DFT results

[r2SCAN] sinoite (disilicon dinitride oxide), Ge substitutional on Si, in the q = 0 charge state: Bader charge on a single O atom at 1.8 Å from the defect centre = -1.48 e, N Bader charge averaged over 3 atoms located 1.8 Å from the center of the defect = -2.10 e, Si Bader charge averaged over 4 atoms located 3.0 Å from the center of the defect = 3.16 e, Si Bader charge averaged over 2 atoms located 3.1 Å from the center of the defect = 3.16 e, Bader charge on a single Si atom at 3.2 Å from the defect centre = 3.15 e, N Bader charge averaged over 2 atoms located 3.2 Å from the center of the defect = -2.33 e
[LAK on r²SCAN geometries] amorphous In-Ga-Zn oxide (In:Ga:Zn = 4:2:3), In atom (bonded to 5 O; to 4 O without the defect; 2.92 Å from the defect) at interstitial H (charge -1; as a hydroxyl; nearest metals Zn at 2.5 Å, Zn at 2.5 Å, In at 2.6 Å, In at 2.9 Å and In at 3.0 Å) (remark: such values missed their lab check, which had only other elements; a learned potential made the glass; it may ionize in a larger cell; metals trap two of the electrons, and in HSE06 such forms are almost never as stable as charge +1): ¹¹⁵In quadrupolar coupling constant C_Q = 93 MHz
[ωB97M-V//ωB97X-D3(BJ)] gas-phase dissociation SiCl3(acac)⁻ → SiCl3⁻ + acac, acac: acetylacetonato (remark: not checked against measurements): E_diss at 0 K = 2.77 eV
[HSE06 on r²SCAN geometries] aluminium arsenide (space group F-43m, cubic), (110) APB, with in-plane displacement from the ideal configuration, normal strain ε_⊥ = +3%, including work against constant σ_⊥, fault repeat distance 31 Å (remark: not checked against measurements): calculated BGN = 0.396 eV, valence band maximum relative to that of the perfect crystal = 0.316 eV, CBM shift relative to the perfect crystal = -0.080 eV, calculated bandgap of the fault-free crystal = 1.950 eV
[LDA] P42/nmc tetragonal Hf0.5Zr0.5O2, Mg on 6.25% of cation sites, compensating O vacancies on 3.12% of O sites, in-plane cell vectors of the polar phase's (001) plane scaled by 0% biaxial strain, own orientation of lowest energy, one special quasi-random Hf15Zr15Mg2O62 cell (remark: the same calculation in r2SCAN+rVV10 missed its lab check; the tetragonal cell is distorted, and is tetragonal only on average): mean static relative permittivity at constant strain = 32.0, out-of-plane static permittivity at fixed strain, fourfold axis in plane = 37.1, smallest eigenvalue of the static ε_r tensor at zero strain change = 21.3, intermediate principal static κ at fixed strain = 36.7, largest principal static relative permittivity ε^S = 38.0
[ωB97M-V//ωB97X-D3(BJ)] the gas-phase dissociation NbF5 → NbF4 + F (remark: not checked against measurements): bond strength (BDE, 0 K) = 5.23 eV
[r²SCAN+rVV10] Fe adatom on a free-standing GaS monolayer containing a single top-layer S vacancy, relaxed adsorption configuration, approached from below: Bader effective charge of Fe, positive for electron loss = 0.78 e, Hirshfeld atomic spin moment, Fe = 2.97 Bohr magnetons, net magnetic moment (spin) = 4 Bohr magnetons, r_min(Fe–S) = 2.23 Å, r_min(Fe–Ga) = 2.33 Å
[harmonic transition-state theory on optB88-vdW//rev-vdW-DF2] the reaction C2* → 2 C* on Al/Sc-terminated Al3Sc(111) (remark: the same calculation in rev-vdW-DF2 missed its lab check on barriers; an adsorbed atom has sunk below the surface): base-10 logarithm of the per-site reverse rate constant in s⁻¹ at 300 °C and unit coverages = -2.7